Computed values

* gaseous BEt3, name: triethylborane: ωB97M-V without VV10//ωB97X-D3(BJ) permanent electric dipole moment 0.01 D
* isolated neutral Nb–Tl atom pair, lowest state identified, negative values mean the thallium end is negative: scalar-relativistic r²SCAN dipole moment at a separation of 2.4 Å -0.91 D, dipole moment at a separation of 2.6 Å -0.79 D